dried amorphous SiO₂ substrate with exposed, strained silicon sites and 1.4 × 10¹⁴ free OH groups per cm², C atom (in C2H6N; bonded to 3 H and N; one of 2 alike) of reacted ZrCp(NMe2)3 (split into C9H17N2Zr (on O) and C2H6N (on Si)), coverage 0.69 × 10¹⁴ cm⁻² by HSE06 ΔSCF on r2SCAN+rVV10 geometries (remark: not checked against measurements; one small patch, and a learned potential made the glass; the surface is metastable, as it has a lower form; other products may be lower) -> XPS chemical shift of C 1s relative to carbon bonded to 3 H and N in gaseous cyclopentadienyl tris(dimethylamino)zirconium 0.34 eV